First-principles data

La4SOSe4 (Amm2) by vdW-DF-cx (remark: doubtful: it includes the strain energy of another functional's geometry) → energy of mixing from La2SSe2 and La2OSe2 in the Cmcm structure -24.46 meV/atom
TiPd2 (I4/mmm), (001) surface, 12.9 Å thick by HSE (remark: doubtful: it includes the strain energy of another functional's geometry) → surface energy 1.71 J/m2
MoMnFeAl (P4mm), Cu_{Mn} center, 1 out of 8 by HSE → density of states within about 0.4 eV of the Fermi level 0.233 states/eV per atom
GaBNP, two-dimensional crystal by r2SCAN+D3(BJ) → ionization potential 5.53 eV